Simulation summary

Formula	Space group	System	Theory	Remark	Result
intermediate in the insertion AlF$_3$(g) + SiHCl(g) → Al(SiHClF)F$_2$(g)	-	on the singlet surface but off the reaction path, with the old bonds as well as the new	PW6B95-D3(BJ)//ωB97X-D3(BJ)	not checked against measurements	relative enthalpy at 298 K (vs. separated reactants) -111.8 kJ mol⁻¹
[1$\bar{2}$10]-tilt symmetric grain boundary on (10$\bar{1}$5) in hcp-Ti	-	-	r2SCAN	-	minimum Ti–Ti separation 2.49 Å
SiC	F$\bar{4}$3m	Al interstitial at the C-core 90° Shockley partial dislocation, Burgers vector 1/6⟨112⟩, line along ⟨110⟩, glide plane (111), core structure: glide set, with the double-period reconstruction, one defect per 12.3 Å of line	HSE06 on r2SCAN geometries	the same calculation in r2SCAN missed its lab check in Si	binding energy to the dislocation (positive = attractive) for a mid-gap Fermi level, charge state +1 at the core and +3 in the bulk 2.44 eV; defect–dislocation interaction energy at defect charge q = +3, with attraction counted as positive 1.71 eV
SiHCl$_3$ on hydroxylated β-Ga$_2$O$_3$(010) (5.8 terminal and 5.8 bridging OH per nm²)	-	molecular adsorbate, areal density 0.73 nm⁻²	RPBE-D3//r2SCAN+rVV10	not checked against measurements; at best metastable, as a reacted form is lower in r2SCAN+rVV10; a bond of the surface opens	adsorption energy E$_{ads}$ (negative = exothermic) -0.89 eV
wurtzite AlN	P63mc	Be on Al's site next to Ge on Al's site, charge -1, spin 1/2, about Cs symmetry, nucleus: Ge with 4 N at 1.95 to 2.00 Å, part of the defect and with the most spin	HSE06	this charge is never the stable one	∫(ρ↑ − ρ↓) dV over the atom's Voronoi cell 0.269 electrons; s-projected spin magnetization within the atom's PAW sphere 0.130 electrons; p-orbital spin population in the atom's PAW sphere 0.040 electrons; N$_d$↑ − N$_d$↓ in the atom's PAW sphere 0.013 electrons
MgO	-	Rh$_{\mathrm{Mg}}$ center, spin magnetic moments of 0 and 1 μB in charge states +1 and 0, respectively	HSE06	-	ΔQ (+1/0) 1.55 amu^½ Å; max. atomic displacement, +1/0 0.22 Å
reaction RhCp(CO)* → Rh(Cp)* + CO* on Rh(111)	-	-	harmonic transition-state theory on r2SCAN+rVV10//rev-vdW-DF2	the same calculation in rev-vdW-DF2 missed its lab check on barriers; an adsorbate's ring lies on the surface, and has nearly left its metal; the slab's lower magnetic state isn't used	base-10 logarithm of the forward reaction rate constant in s⁻¹ at 200 °C 9.5; base-10 logarithm of the forward reaction rate constant in s⁻¹ at 300 °C 10.3; base-10 logarithm of the forward reaction rate constant in s⁻¹ at 400 °C 10.8
adsorbate-free Ru(0001)	-	band of the antisymmetric Ru-N stretch of N bonded to C and three Ru (2 modes per cell) at the reacting site after the step NMe2* → NMe* + CH3* (earlier: NMe2 is adsorbed alone), computational cell 1.0 nm² in area	rev-vdW-DF2	such values missed their lab check in r2SCAN+rVV10; the product may have lower forms	mean harmonic wavenumber weighted by IR intensity 463 cm⁻¹